Calculated properties

RPBE on r²SCAN+rVV10 geometries run on short-circuited Ti(0001)/ZrO2(111)/Ti(0001) capacitor with a polar Pca2_1 film, 6 cation planes thick, hcp Ti strained to fit the film, single domain, polarization counted from cubic fluorite (remark: not checked against measurements; the electrode is strained by up to 7.4%; an electrode reconstructed; an interface reacted) finished: out-of-plane electric field in the film (negative if it opposes the polarization) = 0.6 MV/cm
PBEsol on r²SCAN+rVV10 geometries run on a shorted capacitor of wurtzite Al0.67Sc0.33N (0001) between Ti-ended TiN(111) electrodes, 8 cation planes thick, ordered alloy with zigzag chains of the rarer cation, rock-salt TiN strained to fit the film, abrupt single-domain model, with 1 N added for each outermost cation at its top interface, polarized toward the top interface (remark: not checked against measurements; the electrode is strained by up to 5.6%) finished: out-of-plane electric field in the film (negative if it opposes the polarization) = 7.2 MV/cm
RPBE on r²SCAN+rVV10 geometries run on polar orthorhombic ZrO2(001) thin film (space group Pca2_1) with silicon-terminated NiSi2(001) top and bottom electrodes shorted together, monodomain ferroelectric 8 cation layers thick, NiSi2 (CaF2 structure) constrained to its in-plane lattice, abrupt interfaces, polarization with respect to Fm-3m fluorite (remark: not checked against measurements; the electrode is strained by up to 5.8%; an electrode reconstructed) finished: out-of-plane electric field in the film (negative if it opposes the polarization) = -0.5 MV/cm
r²SCAN+rVV10 run on a shorted capacitor of tetragonal (P4mm) KNbO3 (001) between Al(001) electrodes, 17 cation planes thick, ending in NbO2, fcc Al strained to fit the film, abrupt single-domain model (remark: not checked against measurements; sensitive to the k-mesh; carriers spilled into the film in r2SCAN+rVV10, so barriers and fields reflect a pinned band edge, not the interface) finished: out-of-plane electric field in the film (negative if it opposes the polarization) = 0.1 MV/cm
RPBE on r²SCAN+rVV10 geometries run on a shorted capacitor of polar (Pca21) Hf0.5Zr0.5O2 (001) between W(110) electrodes, 8 cation planes thick, ordered alloy, bcc W strained to fit the film, abrupt single-domain model, polarization counted from cubic fluorite, with 1/2 H added for each outermost cation at its top interface, polarized toward the top interface (remark: not checked against measurements) finished: out-of-plane electric field in the film (negative if it opposes the polarization) = 0.8 MV/cm
TASK on r²SCAN+rVV10 geometries run on a shorted capacitor of wurtzite Al0.67Sc0.33N (0001) between Al(111) electrodes, 8 cation planes thick, ordered alloy with zigzag chains of the rarer cation, fcc Al strained to fit the film, abrupt single-domain model, with 1/3 F added for each outermost cation at its top interface, polarized toward the top interface (remark: not checked against measurements; an electrode reconstructed) finished: out-of-plane electric field in the film (negative if it opposes the polarization) = -0.3 MV/cm
PBEsol on r²SCAN+rVV10 geometries run on short-circuited Mo(110)/Hf0.5Zr0.5O2(001)/Mo(110) capacitor with a polar Pca2_1 film, 8 cation planes thick, ordered alloy, bcc Mo strained to fit the film, abrupt single-domain model, polarization counted from cubic fluorite, with W in place of all the outermost cations and 1 O added for each outermost cation at its top interface, polarized away from the top interface (remark: not checked against measurements; the film became distorted at an interface) finished: out-of-plane electric field in the film (negative if it opposes the polarization) = -3.9 MV/cm
LDA on r²SCAN+rVV10 geometries run on short-circuited W(110)/HfO2(001)/W(110) capacitor with a polar Pca2_1 film, t = 6 cation planes, W (bcc) strained to film, abrupt, single-domain, P relative to Fm-3m fluorite (remark: not checked against measurements; the film is so thin that its interfaces distort its middle) finished: out-of-plane electric field in the film (negative if it opposes the polarization) = 1.9 MV/cm
RPBE on r²SCAN+rVV10 geometries run on orthorhombic (Pca2_1) HfO2(001) ferroelectric capacitor with N-terminated NbN(111) electrodes at zero bias, 8 cation layers, rock-salt NbN strained to match the film, abrupt interfaces, single domain, polarization referenced to cubic fluorite (remark: not checked against measurements; an electrode reconstructed) finished: out-of-plane electric field in the film (negative if it opposes the polarization) = 5.5 MV/cm
PBEsol on r²SCAN+rVV10 geometries run on shorted thin-film capacitor of wurtzite-structured Zn0.67Mg0.33O(0001) with Nb-terminated NbN(111) as top and bottom electrodes, single-domain film of 8 cation layers, zigzag-chain ordering of the minority cation, NaCl-type NbN coherently strained to the film (remark: not checked against measurements; an interface reacted; carriers spilled into the film in r2SCAN+rVV10, so barriers and fields reflect a pinned band edge, not the interface) finished: out-of-plane electric field in the film (negative if it opposes the polarization) = -3.7 MV/cm
r²SCAN+rVV10 run on ferroelectric t-PbTiO3(001) (P4mm) between (001)-oriented platinum plates with no voltage across them, 16 cation planes thick, ending in TiO2 below and PbO above, fcc Pt strained to fit the film, abrupt single-domain model, polarized away from the top interface (remark: not checked against measurements; a band edge is near the Fermi level in r2SCAN+rVV10, so carriers may spill into the film) finished: out-of-plane electric field in the film (negative if it opposes the polarization) = -3.6 MV/cm
LDA on r²SCAN+rVV10 geometries run on TaN(110)/Pca2_1-Hf0.5Zr0.5O2(001)/TaN(110) heterostructure under short-circuit boundary conditions, NaCl-type TaN strained onto a cation-ordered film of 8 cation planes, sharp-interface monodomain model, polarization relative to the cubic CaF₂-type structure (remark: not checked against measurements) finished: out-of-plane electric field in the film (negative if it opposes the polarization) = -3.5 MV/cm